DFT results

Compound	Symmetry	Case	Theory	Result
Pt2PdF9	P321	-	PBEsol+DMFT	largest local d moment surviving at long times in the paramagnet 1.625 Bohr magnetons; maximum equal-time d-shell moment 1.800 Bohr magnetons; quasi-particle mass in units of the bare band mass 1.995
CoFe4	P-3m1	-	PBEsol+DMFT	largest local d moment surviving at long times in the paramagnet 0.459 Bohr magnetons; maximum equal-time d-shell moment 1.883 Bohr magnetons; quasi-particle mass in units of the bare band mass 1.599
Ir2Co3	I4/mmm	(110) surface, 5.6 Å film	PBEsol+DMFT	largest local d moment surviving at long times in the paramagnet 1.349 Bohr magnetons; maximum equal-time d-shell moment 1.790 Bohr magnetons; quasi-particle mass in units of the bare band mass 2.718
Fe2Mn5Cr	I4/mmm	neutral chromium vacancy (V_Cr), 32-atom cell	PBEsol+DMFT	largest local d moment surviving at long times in the paramagnet 3.278 Bohr magnetons; maximum equal-time d-shell moment 3.518 Bohr magnetons
Rh2Al2Ge	C2/m	-	PBEsol+DMFT	largest local d moment surviving at long times in the paramagnet 0.033 Bohr magnetons; maximum equal-time d-shell moment 1.129 Bohr magnetons; quasi-particle mass in units of the bare band mass 1.049
Al2Ru3B2	Cmmm	(100) slab, 4.5 Å film	PBEsol+DMFT	largest local d moment surviving at long times in the paramagnet 0.323 Bohr magnetons; maximum equal-time d-shell moment 1.532 Bohr magnetons; quasi-particle mass in units of the bare band mass 1.183
Co3Ti	-	(0001) thin film, about 8 Å thick, with Pt for the outermost Ti	PBEsol+DMFT	largest local d moment surviving at long times in the paramagnet 0.803 Bohr magnetons; maximum equal-time d-shell moment 1.633 Bohr magnetons; quasi-particle mass in units of the bare band mass 2.046
MoTe2	-	Al substituting for Mo in a sheet, 25% Al	PBEsol+DMFT	largest local d moment surviving at long times in the paramagnet 0.522 Bohr magnetons; maximum equal-time d-shell moment 1.869 Bohr magnetons
TaTi3CrC5	R3m	-	PBEsol+DMFT	largest local d moment surviving at long times in the paramagnet 1.061 Bohr magnetons; maximum equal-time d-shell moment 2.122 Bohr magnetons
CaV2O5	Pmmn	La substituting for Ca, 1 in 4	PBEsol+DMFT	largest local d moment surviving at long times in the paramagnet 1.217 Bohr magnetons; maximum equal-time d-shell moment 1.731 Bohr magnetons
RuKO3	R-3m	-	PBEsol+DMFT	largest local d moment surviving at long times in the paramagnet 0.266 Bohr magnetons; maximum equal-time d-shell moment 1.616 Bohr magnetons; quasi-particle mass in units of the bare band mass 1.258
TlMnCl3	Pnma	(010) surface, 3.8 Å film	PBEsol+DMFT	largest local d moment surviving at long times in the paramagnet 4.855 Bohr magnetons; maximum equal-time d-shell moment 4.869 Bohr magnetons